Computed values

Task: estimate the RPBE//rev-vdW-DF2 result for CHNH(a) → CH(a) + NH(a) at the Si-terminated WSi2(112) surface, tetragonal polymorph (remark: the surface itself rearranges).
Answer: activation energy from the adsorbed reactant 0.98 eV

Task: estimate the r²SCAN ΔSCF on r²SCAN+rVV10 geometries result for an F atom (bonded to Si of the surface; one of 3 alike) of reacted ClF3 (split into Cl (on Si) and 3 × F (on Si)) on clean (100) surface of silicon with p(2×2) ordering of buckled dimers (coverage 0.85 × 10¹⁴ cm⁻²) (remark: other products may be lower).
Answer: E_B(F 1s) (adsorbate-free surface E_vac = 0, calibrated to one experimental line) 690.52 eV

Q: What does r²SCAN + Landauer transport give for Ru substituting for Si at the (110) twin boundary in MnP-type NiSi (1.47 solute atoms per nm²) (remark: this method missed its lab check on pure metals' clean boundaries; may not be converged)?
A: The solute-induced increase in specific grain boundary resistance is 0.48 fΩ m², the RA product is 1.65 fΩ m², the mean electron reflectance is 49.9 % and the specific Landauer conductance (per unit area) is 0.3033 ×10¹⁵ S/m².

Task: estimate the r²SCAN result for an extra Pb atom in porous organosilicate glass (SiCOH) with two methyl groups to three Si (charge +2, mean over cells' lowest sites) (remark: the glass is a bond-switching model).
Answer: QTAIM charge of Pb 1.52 e and net spin magnetization 0 μ_B

Q: What does r²SCAN+rVV10 give for a 180° domain wall of (110) orientation in Hf0.75Zr0.25O2 in its polar orthorhombic Pca2_1 structure (with the tetragonal pattern kept and the polar layers in register, cations ordered with one Zr in each 12-atom cell) (remark: not checked against measurements)?
A: The polarization step across the wall, oxygen staying in its cation tetrahedron is 108.0 μC/cm2 and the normal expansion at the domain wall, δ_⊥ is 1 pm.

Task: estimate the HSE06 ΔSCF on r²SCAN+rVV10 geometries result for an O atom (in O2; bonded to O, and to Si of the surface; one of 2 alike) of reacted O2 (inserted into a surface Si-Si bond) on Si0.5Ge0.5(100), with OH on each dimer's Si and H on its Ge, on alternate sides of the row (coverage 0.82 per nm²) (remark: not checked against measurements; one random arrangement of the alloy; other products may be lower; less sure, as electrons probably drifted into a level that the hole pulls down).
Answer: shift in O 1s core ionisation energy relative to oxygen attached to 2 H in H2O gas -3.64 eV

Task: estimate the r²SCAN-D4/SMD//B3LYP-D4 result for Si–O bond scission by OH⁻(aq) in the As-doped oxide cluster model SiF3-OAs(OH)2 (3 additional explicit water molecules, 1 M etchant, associative mechanism, second alternative to the lowest pathway found) (remark: this method missed its lab check).
Answer: free energy of activation ΔG_act (25 °C, max. rise from reactants or any prior minimum) 53.4 kJ mol⁻¹

Q: What does r²SCAN give for an O atom (bonded to 2 In and 1 Zn; 3.13 Å from the defect) at an O vacancy holding one H (charge -1; as H on metal; the missing O was bonded to 1 Ga and 3 Zn; nearest metals Zn at 1.8 Å, Zn at 1.9 Å, Zn at 2.0 Å, Ga at 3.0 Å and In at 3.3 Å) in amorphous InGaZnO4 (remark: not checked against measurements; a learned potential made the glass; it may ionize in a larger cell; metals trap two of the electrons, and in HSE06 such forms are almost never as stable as charge +1; without the cell's charged background, about 0.2 eV higher per unit of positive charge; with the core hole its sign may differ)?
A: The initial-state oxygen 1s core-electron binding energy minus its mean value in the film without defects is -0.93 eV and the initial-state ΔBE(O 1s) vs. the same atom without the defect is -0.58 eV.

Q: What does ωB97M-V//ωB97X-D3(BJ) give for the pre-reactive complex in the gas-phase reaction of MoOF4 with SiH(NH2)3 to give MoH(O)F3 and SiF(NH2)3 (singlet; second reactant: a molecular model of a hydride on nitride; surface modeled: silicon nitride) (remark: not checked against measurements)?
A: The enthalpy minus the summed enthalpies of the isolated reactants, all at 298 K is -92.0 kJ mol⁻¹.

Task: estimate the r²SCAN result for zinc blende ZnO with Cd on 33.3% of the cation sites (stress-free, one quasi-random Zn32Cd16O48 cell) (remark: not checked against measurements).
Answer: energy relative to the wurtzite phase 16.8 meV per formula unit

Q: What does r²SCAN+rVV10 give for the band of the umbrella of CH3 bonded to N (mixed with the antisymmetric deformation of CH3 bonded to Si; 2 modes per cell) at the reacting site after the step N-H* + SiMe3(NMe2) → N-SiMe2(NMe2)* + CH4 on β-Si3N4(0001) functionalized with NH2 at 6.0/nm² and NH at 6.0/nm² (cell area 1.5 nm²) (remark: such values missed their lab check in r2SCAN+rVV10; the product may have lower forms)?
A: The harmonic vibrational frequency of the band's lowest mode is 1427 cm⁻¹ and the harmonic wavenumber of the highest mode in the band is 1452 cm⁻¹.

Q: What does harmonic transition-state theory on RPBE//rev-vdW-DF2 give for the elementary step Me-amd_ads + NH3_ads → HMe-amd_ads + NH2_ads on the (111) facet of Ni (HMe-amd: N,N'-dimethylacetamidine, Me-amd: N,N'-dimethylacetamidinate)?
A: The log10 of the forward reaction rate per site in s⁻¹ at unit coverages and 200 °C is -0.5, the log10 of the forward reaction rate per site in s⁻¹ at unit coverages and 300 °C is 1.4, the log10 of the forward reaction rate per site in s⁻¹ at unit coverages and 400 °C is 2.7 and the common logarithm of the rate constant of the back reaction in s⁻¹ per site, at 300 °C and unit coverages is 9.7.

Task: estimate the r²SCAN+rVV10 result for a surface W atom (bonded to 10 W, and to N of the adsorbate; level with the adsorbate-free surface's top heavy atom) beside the adsorbed product of the step aniline → NHPh* + H* (aniline dissociates at a bond to H) on W(110) (clean surface) (coverage 0.88 × 10¹⁴ cm⁻²) (remark: the product may have lower forms).
Answer: lower end of the W–W bond-length range 2.71 Å, longest W-W bond distance 3.31 Å and W–N(ads) bond length 2.11 Å

Q: What does r²SCAN give for the Σ21 (4-21)[11-2] symmetric tilt grain boundary in bcc Ta (remark: this method missed its lab check)?
A: The grain boundary energy is 1.477 J/m² and the excess volume per unit area is 0.23 Å.

Task: estimate the HSE06 result for the (P_{Ge}–O_{i}) defect complex in diamond-cubic Ge (Fd-3m) (most stable geometry for each charge state).
Answer: relaxation volume ΔV_rel of the +1 charge state, Fermi energy at the valence band edge 10.0 Å^3, relaxation volume (charge state +1, electron reservoir at the CBM) 18.2 Å^3, lower bound over defect orientations of the formation energy change per unit tensile biaxial strain in the (001) plane, charge +1, Fermi level at VBM -64 meV/%, upper bound over defect orientations of the formation energy change per unit tensile biaxial strain in the (001) plane, charge +1, Fermi level at VBM -56 meV/%, rate of change of the formation energy with uniaxial-stress tensile strain along [110], q = +1, Fermi energy at the valence band edge, lowest value over orientations -80 meV/% and maximum strain derivative of the defect formation energy over orientations, uniaxial tension along [110], charge state +1, Fermi level at the VBM 17 meV/%

Task: estimate the rev-vdW-DF2 on r²SCAN+rVV10 geometries result for one Ta atom on free-standing monolayer 1T-HfSe2 with two Se vacancies, one in each face and as close as they can be (remark: the same calculation in r2SCAN+rVV10 missed its lab check; the empty opening is metastable).
Answer: binding energy at the most stable site, relative to the free atom (positive = bound) 5.71 eV, energy at the top of the pass-through barrier, relative to the atom far from the sheet -4.49 eV, energy relative to an adatom on the pristine sheet at its deepest site -0.52 eV and energy relative to an adatom on the pristine sheet at the transition state for passing through 0.70 eV

Q: What does r²SCAN+rVV10 give for the reaction O-H* + HfCl4 → O-HfCl3* + HCl at a full inhibitor layer of acetylacetone (enol) (bound by Hacac + OH* → C5H7O2* + H2O; 2.8 per nm²) on Cu2O(100) with 5.6 bridging OH per nm² (a model of copper's native oxide) (1.43 nm² cell) (remark: not checked against measurements)?
A: The saddle-point energy relative to the isolated reactants is 0.38 eV, the surface reaction barrier starting from the adsorbed state is 0.71 eV, the increase in TS energy caused by the inhibitor, relative to the uninhibited surface, each at its best site is 1.30 eV, the reaction energy to the adsorbed products, relative to the separated reactants is 0.23 eV and the net reaction energy with reactants and products at infinite separation is -0.11 eV.

Task: estimate the LAK ΔSCF on r²SCAN geometries result for an In atom (neighbours O at 2.08, 2.10, 2.10, 2.16, 2.22 and 2.48 Å; nearest metal In at 3.20 Å) in amorphous In-Ga-Zn oxide (In:Ga:Zn = 1:2:1) (defect-free, quenched sample 4) (remark: not checked against measurements; a learned potential made the glass).
Answer: In 3d BE shift vs. mean In BE of the defect-free film -0.32 eV

Q: What does rev-vdW-DF2 give for CH3N* → CH3* + N* on the Si-terminated NbSi2(10-12) surface (remark: not checked against measurements; the surface itself rearranges)?
A: The reaction energy at infinite separation of the adsorbed species is -0.33 eV.

Q: What does r²SCAN give for O_{P} in zinc-blende GaP (q = -1) (remark: such values missed their lab check, which had only other elements)?
A: The Ga 2p binding energy shift relative to defect-free bulk in the initial-state approximation (single atom 3.8 Å from the defect centre) is -0.29 eV, the initial-state P 2p core-level binding-energy shift relative to the perfect crystal, averaged over 2 atoms 3.8 Å from the defect center is -0.15 eV, the initial-state Ga 2p core-level binding-energy shift relative to the perfect crystal, averaged over 2 atoms 4.0 Å from the defect center is -0.35 eV, the average initial-state P 2p core-level shift (CLS, binding-energy scale) from pristine bulk for 2 atoms in the shell 4.1 Å from the defect center, lower in value of the shell's 2 environments is -0.40 eV, the initial-state P 2p core-level binding energy shift relative to the pristine crystal for an atom 4.1 Å from the defect center (higher value of 2 inequivalent site types at that distance) is -0.21 eV and the P 2p binding energy shift relative to defect-free bulk in the initial-state approximation (single atom 4.6 Å from the defect centre) is -0.46 eV.

Task: estimate the transition-state theory on rev-vdW-DF2//r²SCAN+rVV10 result for tetrakis(ethylmethylamido)hafnium adsorbed on wurtzite CoO(0001) with 5.7 bridging OH per nm² (a model of native cobalt oxide) (1.40 nm² supercell) (remark: not checked against measurements; includes a rearrangement of the surface; this method nearly closes the oxide's gap).
Answer: k_B T² d ln k_des/dT for molecular desorption at 250 °C 1.72 eV, 150 °C rate constant for desorption as the intact molecule, as log10(k/s⁻¹) 3.4, 250 °C rate constant for desorption as the intact molecule, as log10(k/s⁻¹) 7.3, 350 °C rate constant for desorption as the intact molecule, as log10(k/s⁻¹) 10.0 and 450 °C rate constant for desorption as the intact molecule, as log10(k/s⁻¹) 11.9

Task: estimate the HSE06 on r²SCAN geometries result for an O atom (bonded to 1 In, 1 Ga and 2 Zn; 3.13 Å from the defect) at interstitial H (charge -1; as a hydroxyl; nearest metals Zn at 2.5 Å, Zn at 2.6 Å, Zn at 2.7 Å, Ga at 2.8 Å and Ga at 2.8 Å) in amorphous In-Ga-Zn oxide (In:Ga:Zn = 1:3:6) (remark: such values missed their lab check; a learned potential made the glass; metals trap two of the electrons, and in HSE06 such forms are almost never as stable as charge +1).
Answer: ¹⁷O QCC (C_Q) 3.25 MHz

Q: What does r²SCAN give for a Ga atom (neighbours O at 1.82, 1.85 and 1.87 Å; H at 1.55 Å; nearest metal Ga at 3.10 Å; 1.55 Å from the defect) at an O vacancy holding two H (charge 0; as two H on metals; the missing O was bonded to 2 Ga and 2 Zn; nearest metals Zn at 1.8 Å, Ga at 2.0 Å, Ga at 2.1 Å, Zn at 2.3 Å and Ga at 3.3 Å) in amorphous Ga-Zn oxide (Ga:Zn = 5:1) (remark: such values missed their lab check; a learned potential made the glass)?
A: The nuclear quadrupole coupling constant C_Q of ⁷¹Ga is 26.2 MHz and the EFG asymmetry parameter η is 0.50.

Q: What does r²SCAN ΔSCF on r²SCAN+rVV10 geometries give for a C atom (in C8H18N2W; bonded to 3 H and C; one of 6 alike) of the adsorbed product of the step O-H* + O-W(NtBu)2(NMe2)* → (O)2W(NtBu)2* + HNMe2 (earlier: W(NtBu)2(NMe2)2 binds at O-H and loses NMe2 as HNMe2) on amorphous SiO2 with 4.1 OH per nm² (coverage 0.69 per nm²) (remark: its lab check passed, but had no case like this; one small patch, and a learned potential made the glass; the surface is metastable, as it has a lower form; the product may have lower forms)?
A: The E_B(C 1s) (adsorbate-free surface E_vac = 0, calibrated to one experimental line) is 289.81 eV.